First-principles data

Within DFT (LDA), a (001)-oriented surface of tetragonal Ru2CoAl2 [I4/mmm, tetragonal] (t_film = 14.0 Å) is found to have a D(E) averaged from about 0.2 eV below to about 0.2 eV above EF of 0.966 states/eV per atom, a spin polarisation in the vicinity of the Fermi level of -18.57 %, a largest local spin magnetic moment μ_spin of 1.729 Bohr magnetons, a magnetocrystalline anisotropy energy (MAE, easy axis positive) of 0.046 meV atom⁻¹, an areal magnetocrystalline anisotropy energy density of the film (easy axis positive) of 0.809 mJ/m² and a local orbital moment on the most magnetic species of 0.097 Bohr magnetons. Within r2SCAN+SOC, cubic CuPtSb [F-43m, cubic] is found to have a D(E) averaged from about 0.2 eV below to about 0.2 eV above EF of 0.449 states/eV per atom and a Fermi-surface average of vF of 8.897 10⁵ m/s. rhombohedral ScRh4Ga3 [R-3m, rhombohedral] was studied in optB88-vdW, where its D(E) averaged from about 0.2 eV below to about 0.2 eV above EF equals 0.307 states/eV per atom. tetragonal ordered Sn0.5Ge3.5C [I-4m2, tetragonal] was studied in hybrid DFT (HSE06) (remark: doubtful), where its D(E) averaged from about 0.2 eV below to about 0.2 eV above EF equals 0.160 states/eV per atom. Within DFT (PBEsol), orthorhombic VMo3 [Immm, orthorhombic] is found to have a D(E) averaged from about 0.2 eV below to about 0.2 eV above EF of 0.511 states/eV per atom, a Fermi-surface average of vF of 6.913 10⁵ m/s, a GH of 113.9 GPa, an E_Hill of 298.5 GPa, a Hill-averaged Poisson ratio of 0.310 and a polycrystalline P-wave velocity of 6.579 km s⁻¹. Within DFT (r2SCAN), a (11-20)-oriented surface of rhombohedral ScPt4Al3 [R-3m, rhombohedral] (t_film = 4.3 Å) (remark: doubtful) is found to have a D(E) averaged from about 0.2 eV below to about 0.2 eV above EF of 0.567 states/eV per atom. Within HSEsol, Hf2TaS5Te [Cm] is found to have a D(E) averaged from about 0.2 eV below to about 0.2 eV above EF of 0.261 states/eV per atom. A (10-10)-oriented surface of trigonal YGa3Al2 [P-3m1, trigonal] (t_film = 15.7 Å) was studied in MS0, where its D(E) averaged from about 0.2 eV below to about 0.2 eV above EF equals 0.338 states/eV per atom. The (100) surface of V7Mo2 [C2/m] (17.9 Å film) was studied in DFT (r2SCAN), where its D(E) averaged from about 0.2 eV below to about 0.2 eV above EF equals 1.240 states/eV per atom. A (10-10)-oriented surface of hexagonal Y3PtAl3Si2 [P-62m, hexagonal] (t_film = 17.8 Å) was studied in DFT (PBEsol), where its D(E) averaged from about 0.2 eV below to about 0.2 eV above EF equals 0.344 states/eV per atom. A (010)-oriented surface of orthorhombic MgNiIn [Pnma, orthorhombic] (t_film = 10.7 Å) was studied in rMS-RPBEl, where its D(E) averaged from about 0.2 eV below to about 0.2 eV above EF equals 0.504 states/eV per atom. Within DFT (r2SCAN), the (110) surface of NiZn13 [C2/m] (12.0 Å film) is found to have a D(E) averaged from about 0.2 eV below to about 0.2 eV above EF of 0.254 states/eV per atom.